Simulation summary

Task: estimate the DFT-LDA result for AlIn3PNSb2 (#25) (periodic 1/1 multilayer).
Answer: DOS within ~0.4 eV of EF 0.291 states/eV per atom

Q: What does DFT (PBEsol) give for CoFeSb2PS (#6) (periodic 2/2 multilayer)?
A: The D_calc is 7.205 g/cc, the mean nearest-neighbor separation is 2.313 Å, the a-axis lattice constant is 5.033 Å, the unit cell dimension b is 3.269 Å, the unit-cell parameter c is 11.80 Å and the conventional unit cell angle β is 90.47 °.

Task: estimate the r2SCAN+D3(BJ) result for Sn2Ge2S3Se4Te (#156) (periodic 4/4 multilayer).
Answer: E_form -0.27 eV per atom

Task: estimate the r2SCAN meta-GGA result for Nb2Ta2C2TeS (#25) (periodic 1/1 multilayer).
Answer: DOS within ~0.4 eV of EF 0.343 states/eV per atom

Task: estimate the DFT (PBE) result for FeSeS (#31) (remark: doubtful: it includes the strain energy of another functional's geometry).
Answer: E_form -0.40 eV per atom

Task: estimate the SevenNet-0 (machine-learned potential) result for Si (silicon).
Answer: G_Hill 51.12 GPa, E_VRH 130.7 GPa, C11 154.7 GPa, C12 69.78 GPa and C44 57.89 GPa
In experiments on it, the shear modulus is 63.7 GPa (diamond cubic, 300 K, square root of c44(c11-c12)/2 from single-crystal constants), the Young's modulus is 165 GPa, the C11 is 166 GPa (single crystal, 300 K), the C12 is 63.9 GPa (diamond, single crystal, pure) and the C44 is 79.6 GPa (single crystal, 298 K, adiabatic).

Task: estimate the RPBE result for LaCa (#123) (periodic 1/1 multilayer).
Answer: DOS within ~0.4 eV of EF 1.783 states/eV per atom, direction-averaged Drude plasma frequency 3.471 eV, ħω_p,ab 3.603 eV, unscreened plasma frequency along c 3.189 eV, ρ × λ (directional average) 14.88 10⁻¹⁶ Ω m² and bulk resistivity × MFP, basal plane 13.27 10⁻¹⁶ Ω m²

Q: What does r2SCAN+D3(BJ) give for a nanosheet of BiSbSe2Te (bilayer, 180° twist, Se on top of Se)?
A: The a-axis lattice constant is 4.154 Å, the mean nearest-neighbor separation is 2.895 Å, the height difference Δz between the highest and lowest atoms is 18.13 Å and the vertical separation of the two layer centers is 10.91 Å.

Task: estimate the MACE-MPA-0 (machine-learned potential) result for CdMnAsI (#156).
Answer: mean atomic volume 26.3 Å3/atom

Task: estimate the PBE+D3(BJ) result for a nanosheet of ordered In0.5Ga0.5Se (two monolayers stacked with a 180° twist, selenium above indium).
Answer: bilayer binding energy 0.291 J m⁻²

Q: What does rev-vdW-DF2 give for a nanosheet of TlLuPI (parallel-stacked bilayer, Tl on top of Lu)?
A: The a-axis lattice constant is 4.051 Å, the mean nearest-neighbor separation is 2.862 Å, the height difference Δz between the highest and lowest atoms is 13.79 Å and the vertical separation of the two layer centers is 8.598 Å.

Q: What does r2SCAN+D3(BJ) give for a nanosheet of SnSSe (remark: doubtful)?
A: The E_vac − E_CBM is 5.33 eV.

Q: What does r2SCAN+rVV10 give for Sn4CuAgCo2 (#10) (remark: doubtful: it includes the strain energy of another functional's geometry)?
A: The E_form is 0.08 eV per atom.

Q: What does DFT (PBEsol) give for Co2PdPtNi4 (P2/m) (1 + 1 superlattice)?
A: The D_calc is 11.62 g/cc, the mean nearest-neighbor separation is 2.533 Å, the a-axis lattice constant is 4.387 Å, the unit cell dimension b is 2.578 Å, the unit-cell parameter c is 8.397 Å and the conventional unit cell angle β is 100.4 °.

Q: What does HSE06 hybrid DFT give for a sheet of CoI2 (two layers, turned 180°, I over I)?
A: The largest local magnetic moment (spin contribution) is 1.357 μB.

Task: estimate the r2SCAN meta-GGA result for WGeSi (#65).
Answer: a-axis lattice constant 4.628 Å, unit cell dimension b 7.989 Å, unit-cell parameter c 4.624 Å, D_calc 11.06 g/cc, mean nearest-neighbor separation 2.623 Å and mean W–neighbor distance (10 nearest neighbors) 2.663 Å